Computed values

crystal, case, theory, remark, "log10 of the rate constant in cm³ molecule⁻¹ s⁻¹ (100 °C, high-pressure limit)", "log10 of the rate constant in cm³ molecule⁻¹ s⁻¹ (200 °C, high-pressure limit)", "log10 of the rate constant in cm³ molecule⁻¹ s⁻¹ (300 °C, high-pressure limit)", "log10 of the rate constant in cm³ molecule⁻¹ s⁻¹ (400 °C, high-pressure limit)"
gas-phase silylation reaction AlCl3 + SiH2Cl2 → Al(SiHCl2)Cl2 + HCl, -, transition-state theory with Eckart tunneling on ωB97M-V//ωB97X-D3(BJ), not checked against measurements, -38.7, -33.5, -30.2, -27.7
gas-phase reaction MoH2Cp2 + HOSiH2OSiH2OH → MoH(OSiH2OSiH2OH)Cp2 + H2, path: proton relay through the neighboring OH; second reactant: a molecular model of a pair of neighbouring silanols; surface modeled: silica, transition-state theory with Eckart tunneling on ωB97M-V//ωB97X-D3(BJ), not checked against measurements; the direct proton transfer may be lower, -38.3, -33.7, -30.6, -28.5
gas-phase reaction between MoO2Cl2 and N2H4 yielding the addition product MoO(NH2NH)(OH)Cl2, -, transition-state theory with Eckart tunneling on CCSD(T)//ωB97X-D3(BJ), "not checked against measurements; may be far slower at low pressure; its basis overbinds saddles with such heavy atoms, so the barrier is probably too low", -23.9, -22.2, -20.9, -20.0
gas-phase abstraction from TaF5 by CH3 to form TaF4 and CH3F, -, transition-state theory with Eckart tunneling on PBE0-D3(BJ)//ωB97X-D3(BJ), not checked against measurements; strong spin-orbit coupling is left out, -30.7, -26.8, -24.3, -22.4
gas-phase reaction MoH2Cp2 + cyclo[OSiH2OSiH2] → MoH(OSiH2OSiH3)Cp2, second reactant: a molecular model of a siloxane ring of two Si; surface modeled: silica, transition-state theory with Eckart tunneling on ωB97M-V//ωB97X-D3(BJ), not checked against measurements, -35.4, -30.9, -27.9, -25.8
gas-phase reaction C6H5NH2 + Si(OCH3)(OSiH3)3 → Si(OH)(OSiH3)3 + C6H5NHCH3, second reactant: a molecular model of a methoxy group; surface modeled: silica, transition-state theory with Eckart tunneling on r²SCAN-D4//ωB97X-D3(BJ), not checked against measurements, -51.1, -43.9, -39.1, -35.7
gas-phase oxidative addition of CH4 to Mo(CO)5 to form MoH(CH3)(CO)5, -, transition-state theory with Eckart tunneling on ωB97M-V//ωB97X-D3(BJ), this method missed its lab check on rates; may be far slower at low pressure, -25.8, -22.9, -21.0, -19.6
gas-phase reaction InCl3 + HI → InCl2I + HCl, -, transition-state theory with Eckart tunneling on CCSD(T)//ωB97X-D3(BJ), "the same calculation in ωB97M-V missed its lab check on rates; overstated, as the saddle lies below the reactants; its basis overbinds saddles with such heavy atoms, so the barrier is probably too low", -11.0, -11.4, -11.7, -11.8